Computed values

We ran r2SCAN+rVV10 on Ti3FeRu5Si3 (Imm2, No. 44) and found that its energy of mixing from TiFe2Si and TiRu2Si in the Fm-3m structure is 19.14 meV/atom.